Simulation summary

formula, system, functional, remark, result
wurtzite AlN with Li on 12.5% of the cation sites and V on 12.5% of the cation sites, "stress-free, one quasi-random Al36Li6V6N48 cell", r2SCAN+rVV10, -, average Bader charge of Al 2.50 e; average Bader charge of V 1.95 e; average Bader charge of Li 0.88 e; average Bader charge of N -2.23 e
t-ZrO2 (space group P42/nmc) co-doped with 12.5% Al and 6.25% Ge on cation sites plus 3.12% compensating V_O per O site, "stress-free, one quasi-random Zr26Al4Ge2O62 cell", r2SCAN+rVV10, "the tetragonal cell is distorted, and is tetragonal only on average", average Bader charge of Al 2.59 e; average Bader charge of Zr 2.69 e; average Bader charge of Ge 2.52 e; average Bader charge of O -1.38 e
rocksalt Al0.75Sc0.25N with O on 6.25% of the anion sites and compensating vacancies on 2.08% of the cation sites, "stress-free, one quasi-random Al35Sc12N45O3 cell", r2SCAN+rVV10, -, average Bader charge of Al 2.53 e; average Bader charge of Sc 1.91 e; average Bader charge of N -2.37 e; average Bader charge of O -1.58 e
"La-doped layered hexagonal Al0.83Sc0.17N (12.5% of cation sites, layers held flat)", "stress-free, one quasi-random Al34Sc8La6N48 cell", r2SCAN+rVV10, -, average Bader charge of Al 2.50 e; average Bader charge of La 1.78 e; average Bader charge of Sc 1.88 e; average Bader charge of N -2.30 e
"P21/c Hf0.5Zr0.5O2 with 18.8% of the cations replaced by Al, charge-balanced by O vacancies at 4.69% site concentration", "stress-free, one quasi-random Hf13Zr13Al6O61 cell", r2SCAN+rVV10, -, average Bader charge of Al 2.59 e; average Bader charge of Hf 2.72 e; average Bader charge of Zr 2.68 e; average Bader charge of O -1.40 e
Si-doped zinc-blende AlN (12.5% of cation sites) with 4.17% compensating cation vacancies, "stress-free, one quasi-random Al40Si6N48 cell", r2SCAN+rVV10, -, average Bader charge of Al 2.49 e; average Bader charge of Si 3.15 e; average Bader charge of N -2.47 e
"La-doped layered hexagonal Al0.67Sc0.33N (16.7% of cation sites, layers held flat)", "clamped to the wurtzite phase's (0001) plane at +2% biaxial strain, one quasi-random Al24Sc16La8N48 cell", r2SCAN+rVV10, -, average Bader charge of Al 2.48 e; average Bader charge of Sc 1.87 e; average Bader charge of La 1.78 e; average Bader charge of N -2.16 e
random substitutional Al0.917Ge0.083 alloy with the fcc structure, -, r2SCAN meta-GGA, -, average Bader charge of Al 0.11 e; average Bader charge of Ge -1.20 e
wurtzite Al0.83Sc0.17N with 4.17% Lu on the cation sublattice, "stress-free, one quasi-random Al38Sc8Lu2N48 cell", r2SCAN+rVV10, -, average Bader charge of Al 2.50 e; average Bader charge of Lu 1.92 e; average Bader charge of Sc 1.89 e; average Bader charge of N -2.37 e
wurtzite AlN with 8.33% Sc on the cation sublattice, "(0001) film at 0% biaxial strain, one quasi-random Al44Sc4N48 cell", r2SCAN+rVV10, -, average Bader charge of Al 2.50 e; average Bader charge of Sc 1.89 e; average Bader charge of N -2.45 e
tetragonal (P42/nmc) Hf0.5Zr0.5O2 with Al on 6.25% of the cation sites and Ta on 6.25% of the cation sites, "stress-free, one quasi-random Hf14Zr14Al2Ta2O64 cell", r2SCAN+rVV10, "the tetragonal cell is distorted, and is tetragonal only on average", average Bader charge of Al 2.59 e; average Bader charge of Hf 2.74 e; average Bader charge of Zr 2.69 e; average Bader charge of Ta 3.03 e; average Bader charge of O -1.36 e
"Ga-doped layered hexagonal Al0.67Sc0.33N (16.7% of cation sites, layers held flat)", "stress-free, one quasi-random Al24Sc16Ga8N48 cell", r2SCAN+rVV10, -, average Bader charge of Al 2.51 e; average Bader charge of Sc 1.88 e; average Bader charge of Ga 1.69 e; average Bader charge of N -2.16 e
"(Al, Mo) co-doped monoclinic ZrO2 (P21/c) with 12.5% Al and 6.25% Mo on the cation sites", "stress-free, one quasi-random Zr26Al4Mo2O64 cell", r2SCAN+rVV10, the monoclinic phase is strongly distorted, average Bader charge of Al 2.59 e; average Bader charge of Zr 2.68 e; average Bader charge of Mo 2.84 e; average Bader charge of O -1.34 e
AlN in the NaCl (B1) structure containing 4.17% lanthanum on the metal sites, "stress-free, one quasi-random Al46La2N48 cell", r2SCAN+rVV10, -, average Bader charge of Al 2.53 e; average Bader charge of La 1.74 e; average Bader charge of N -2.50 e
"In-doped layered hexagonal AlN (16.7% of cation sites, layers held flat)", "clamped to the wurtzite phase's (0001) plane at 0% biaxial strain, one quasi-random Al40In8N48 cell", r2SCAN+rVV10, -, average Bader charge of Al 2.52 e; average Bader charge of In 1.64 e; average Bader charge of N -2.37 e
Hf-doped wurtzite AlN with Hf on 6.25% of cation sites and charge-compensating vacancies on 2.08% of cation sites, "(0001) film at 0% biaxial strain, one quasi-random Al44Hf3N48 cell", r2SCAN+rVV10, -, average Bader charge of Al 2.50 e; average Bader charge of Hf 2.34 e; average Bader charge of N -2.44 e
"La-doped layered hexagonal Al0.75Sc0.25N (2.08% of cation sites, layers held flat)", "stress-free, one quasi-random Al35Sc12LaN48 cell", r2SCAN+rVV10, -, average Bader charge of Al 2.51 e; average Bader charge of Sc 1.88 e; average Bader charge of La 1.75 e; average Bader charge of N -2.34 e
Li-P co-doped wurtzite AlN with 4.17% Li and 4.17% P on the cation sites, "stress-free, one quasi-random Al44Li2P2N48 cell", r2SCAN+rVV10, -, average Bader charge of Al 2.50 e; average Bader charge of Li 0.87 e; average Bader charge of P 3.48 e; average Bader charge of N -2.47 e
"Lu-doped layered hexagonal Al0.75Sc0.25N (4.17% of cation sites, layers held flat)", "stress-free, one quasi-random Al34Sc12Lu2N48 cell", r2SCAN+rVV10, -, average Bader charge of Al 2.51 e; average Bader charge of Sc 1.88 e; average Bader charge of Lu 1.93 e; average Bader charge of N -2.33 e
wurtzite AlN with 33.3% La on the cation sublattice, "(0001) film at +1% biaxial strain, one quasi-random Al32La16N48 cell", r2SCAN+rVV10, -, average Bader charge of Al 2.47 e; average Bader charge of La 1.80 e; average Bader charge of N -2.25 e
"Er-doped layered hexagonal AlN (8.33% of cation sites, layers held flat)", "stress-free, one quasi-random Al44Er4N48 cell", r2SCAN+rVV10, -, average Bader charge of Al 2.52 e; average Bader charge of Er 1.89 e; average Bader charge of N -2.47 e
"P21/c Hf0.5Zr0.5O2 co-doped with 6.25% Al and 3.12% Ge on the cation sublattice, charge-compensated by vacancies on 1.56% of O sites", "stress-free, one quasi-random Zr15Hf14Al2GeO63 cell", r2SCAN+rVV10, -, average Bader charge of Al 2.59 e; average Bader charge of Hf 2.72 e; average Bader charge of Zr 2.68 e; average Bader charge of Ge 2.54 e; average Bader charge of O -1.36 e
Al0.75Sc0.25N in the zinc blende structure with magnesium occupying 18.8% of the cation sites and compensating vacancies at 6.25% of the nitrogen sites, "stress-free, one quasi-random Al27Sc12Mg9N45 cell", r2SCAN+rVV10, -, average Bader charge of Al 2.46 e; average Bader charge of Sc 1.86 e; average Bader charge of Mg 1.65 e; average Bader charge of N -2.31 e
Zn-Si co-doped wurtzite Al0.75Sc0.25N with 2.08% Zn and 2.08% Si on the cation sites, "stress-free, one quasi-random Al34Sc12SiZnN48 cell", r2SCAN+rVV10, -, average Bader charge of Al 2.50 e; average Bader charge of Sc 1.88 e; average Bader charge of Zn 1.08 e; average Bader charge of Si 3.13 e; average Bader charge of N -2.33 e
layered hexagonal (held flat) AlN with In on 8.33% of the cation sites, "clamped to the wurtzite phase's (0001) plane at -3% biaxial strain, one quasi-random Al44In4N48 cell", r2SCAN+rVV10, -, average Bader charge of Al 2.51 e; average Bader charge of In 1.59 e; average Bader charge of N -2.44 e
"Al0.83Sc0.17N (zinc blende, compensating vacancies: 4.17% of cation sites, 4.17% of N sites)", "stress-free, one quasi-random Al38Sc8N46 cell", r2SCAN+rVV10, -, average Bader charge of Al 2.48 e; average Bader charge of Sc 1.88 e; average Bader charge of N -2.38 e
Si-doped zinc-blende Al0.67Sc0.33N (6.25% of cation sites) with 2.08% compensating cation vacancies, "stress-free, one quasi-random Al28Sc16Si3N48 cell", r2SCAN+rVV10, -, average Bader charge of Al 2.48 e; average Bader charge of Sc 1.87 e; average Bader charge of Si 3.13 e; average Bader charge of N -2.27 e
Be-Hf co-doped wurtzite AlN with 16.7% Be and 16.7% Hf on the cation sites, "stress-free, one quasi-random Al32Be8Hf8N48 cell", r2SCAN+rVV10, -, average Bader charge of Al 2.50 e; average Bader charge of Be 1.73 e; average Bader charge of Hf 2.33 e; average Bader charge of N -2.34 e
"La-doped layered hexagonal AlN (16.7% of cation sites, layers held flat)", "stress-free, one quasi-random Al40La8N48 cell", r2SCAN+rVV10, -, average Bader charge of Al 2.49 e; average Bader charge of La 1.79 e; average Bader charge of N -2.38 e
wurtzite Al0.75Sc0.25N with 8.33% La on the cation sublattice, "(0001) film at +3% biaxial strain, one quasi-random Al32Sc12La4N48 cell", r2SCAN+rVV10, -, average Bader charge of Al 2.48 e; average Bader charge of La 1.81 e; average Bader charge of Sc 1.89 e; average Bader charge of N -2.28 e
"AlN:Zn,Hf (4.17 and 4.17 cat%, respectively), layered hexagonal structure with the layers fixed flat", "stress-free, one quasi-random Al44Zn2Hf2N48 cell", r2SCAN+rVV10, -, average Bader charge of Al 2.53 e; average Bader charge of Zn 1.15 e; average Bader charge of Hf 2.36 e; average Bader charge of N -2.46 e
wurtzite AlN with 33.3% Y on the cation sublattice, "(0001) film at 0% biaxial strain, one quasi-random Al32Y16N48 cell", r2SCAN+rVV10, -, average Bader charge of Al 2.48 e; average Bader charge of Y 1.96 e; average Bader charge of N -2.31 e